{"compound": "(111) Mg₆Si₂N surface", "space_group": "No. 225", "system": "4.9 Å film", "method": "r2SCAN+rVV10", "remark": "doubtful", "density of states N(E) averaged over approximately E_F ± 0.2 eV [states/eV per atom]": 0.390}
{"compound": "Fe₆Co", "space_group": "No. 148", "method": "LDA", "density of states N(E) averaged over approximately E_F ± 0.2 eV [states/eV per atom]": 0.943, "spin polarization near the Fermi level [%]": 23.59, "max. atomic spin moment m_s [Bohr magnetons]": 2.253}
{"compound": "(112̄0) Pd₂AgCuIn surface", "space_group": "No. 160", "system": "4.3 Å film", "method": "N12", "density of states N(E) averaged over approximately E_F ± 0.2 eV [states/eV per atom]": 0.652}
{"compound": "ScRu₂Bi", "system": "(110)-oriented film, about 9 Å thick, with Os for the outermost Ru", "method": "r2SCAN", "density of states N(E) averaged over approximately E_F ± 0.2 eV [states/eV per atom]": 0.708}
{"compound": "(001) NiCr₂S₄ surface", "space_group": "No. 12", "system": "15.4 Å film", "method": "PBEsol", "density of states N(E) averaged over approximately E_F ± 0.2 eV [states/eV per atom]": 0.579, "spin polarization near the Fermi level [%]": 13.59, "max. atomic spin moment m_s [Bohr magnetons]": 2.329}
{"compound": "(101̄1) Ta₂Mo₅ surface", "space_group": "No. 166", "system": "7.6 Å film", "method": "r2SCAN", "density of states N(E) averaged over approximately E_F ± 0.2 eV [states/eV per atom]": 0.855}
{"compound": "(100) BaMg₅Ga₂ surface", "space_group": "No. 71", "system": "11.2 Å film", "method": "r2SCAN+SOC", "density of states N(E) averaged over approximately E_F ± 0.2 eV [states/eV per atom]": 0.504}
{"compound": "PdCuZnAl", "space_group": "No. 99", "method": "rev-vdW-DF2", "density of states N(E) averaged over approximately E_F ± 0.2 eV [states/eV per atom]": 0.283, "average Fermi velocity [10⁵ m/s]": 10.35}
{"compound": "(001) Ti₂Nb surface", "space_group": "No. 139", "system": "13.1 Å film", "method": "r2SCAN", "density of states N(E) averaged over approximately E_F ± 0.2 eV [states/eV per atom]": 1.717}
{"compound": "(001) AuZn₅ surface", "space_group": "No. 11", "system": "11.3 Å film", "method": "HSEsol", "remark": "doubtful", "density of states N(E) averaged over approximately E_F ± 0.2 eV [states/eV per atom]": 0.236}
{"compound": "(101) HfTiSi surface", "space_group": "No. 129", "system": "9.9 Å film", "method": "WC", "density of states N(E) averaged over approximately E_F ± 0.2 eV [states/eV per atom]": 1.214}
{"compound": "(112̄0) HfZrN surface", "space_group": "No. 156", "system": "4.8 Å film", "method": "HSE06", "density of states N(E) averaged over approximately E_F ± 0.2 eV [states/eV per atom]": 0.643}
{"compound": "(110) Hf₅Rh₄Cu surface", "space_group": "No. 123", "system": "6.9 Å film", "method": "HSE06", "density of states N(E) averaged over approximately E_F ± 0.2 eV [states/eV per atom]": 0.415}
{"compound": "Hf₂TaS₅Te", "space_group": "No. 8", "system": "free-standing 2D crystal, 1 layer", "method": "r2SCAN+D3(BJ)", "density of states N(E) averaged over approximately E_F ± 0.2 eV [states/eV per atom]": 0.338}
{"compound": "(112̄0) Ti₄InSbN₂ surface", "space_group": "No. 187", "system": "7.9 Å film", "method": "SCAN+rVV10", "density of states N(E) averaged over approximately E_F ± 0.2 eV [states/eV per atom]": 0.598}
{"compound": "(112̄0) Ta₃NbC₂N₂ surface", "space_group": "No. 187", "system": "4.5 Å film", "method": "HSE03", "density of states N(E) averaged over approximately E_F ± 0.2 eV [states/eV per atom]": 0.605}
{"compound": "(112̄0) CrV₂MoN₄ surface", "space_group": "No. 156", "system": "6.8 Å film", "method": "BEEF-vdW", "density of states N(E) averaged over approximately E_F ± 0.2 eV [states/eV per atom]": 0.706}
{"compound": "(001) Pt₂Ni surface", "space_group": "No. 141", "system": "17.1 Å film", "method": "r2SCAN+rVV10", "density of states N(E) averaged over approximately E_F ± 0.2 eV [states/eV per atom]": 1.087, "spin polarization near the Fermi level [%]": -57.56, "max. atomic spin moment m_s [Bohr magnetons]": 1.051}
{"compound": "(001) MgYGe surface", "space_group": "No. 139", "system": "15.1 Å film", "method": "r2SCAN", "density of states N(E) averaged over approximately E_F ± 0.2 eV [states/eV per atom]": 0.287}
{"compound": "(100) Cu₇GaSi₂ surface", "space_group": "No. 139", "system": "7.9 Å film", "method": "PBEsol", "density of states N(E) averaged over approximately E_F ± 0.2 eV [states/eV per atom]": 0.349}
{"compound": "(001) LaCoO₃ surface", "space_group": "No. 62", "system": "10.8 Å film", "method": "r2SCAN", "density of states N(E) averaged over approximately E_F ± 0.2 eV [states/eV per atom]": 0.175, "spin polarization near the Fermi level [%]": -54.35, "max. atomic spin moment m_s [Bohr magnetons]": 2.245}
{"compound": "(010) Sc₄CP₂ surface", "space_group": "No. 55", "system": "5.2 Å film", "method": "LDA", "density of states N(E) averaged over approximately E_F ± 0.2 eV [states/eV per atom]": 1.115}
{"compound": "Zr₂TaSe₆", "space_group": "No. 12", "method": "r2SCAN+D3(BJ)", "density of states N(E) averaged over approximately E_F ± 0.2 eV [states/eV per atom]": 0.326}
{"compound": "(110) CaMgY₂ surface", "space_group": "No. 123", "system": "10.6 Å film", "method": "PBEsol", "density of states N(E) averaged over approximately E_F ± 0.2 eV [states/eV per atom]": 1.559}
{"compound": "Pt₃Ag₇", "system": "(110)-oriented film, about 9 Å thick ({111} on the underlying cubic axes), with Au for the outermost Ag", "method": "BEEF-vdW", "density of states N(E) averaged over approximately E_F ± 0.2 eV [states/eV per atom]": 0.563}
{"compound": "Ta3Mo", "system": "(001) film, about 11 Å thick ({332} on the underlying cubic axes), with Nb for the outermost Ta", "method": "r2SCAN", "density of states N(E) averaged over approximately E_F ± 0.2 eV [states/eV per atom]": 0.848}
{"compound": "MgPt5Pd2", "space_group": "I4/mmm", "system": "(100) surface, 5.8 Å film", "method": "HSE06", "remark": "doubtful: the k-mesh, or the interpolation on it, may be too coarse", "density of states N(E) averaged over approximately E_F ± 0.2 eV [states/eV per atom]": 0.781}
{"compound": "(001) Zr₂Zn₃ surface", "space_group": "No. 63", "system": "6.3 Å film", "method": "r2SCAN+SOC", "density of states N(E) averaged over approximately E_F ± 0.2 eV [states/eV per atom]": 0.975}
{"compound": "(010) NbPtAu surface", "space_group": "No. 63", "system": "14.9 Å film", "method": "PBEsol", "density of states N(E) averaged over approximately E_F ± 0.2 eV [states/eV per atom]": 0.661}
{"compound": "(010) Pd₃Au₂Al surface", "space_group": "No. 65", "system": "18.6 Å film", "method": "r2SCAN+SOC", "density of states N(E) averaged over approximately E_F ± 0.2 eV [states/eV per atom]": 0.287}
{"compound": "HfIn2", "space_group": "I41/amd", "system": "(001) surface, 20.1 Å film", "method": "MS-B86bl", "density of states N(E) averaged over approximately E_F ± 0.2 eV [states/eV per atom]": 0.364}
{"compound": "(0001) TaAlSi surface", "space_group": "No. 153", "system": "9.0 Å film", "method": "MS-B86bl", "density of states N(E) averaged over approximately E_F ± 0.2 eV [states/eV per atom]": 0.575}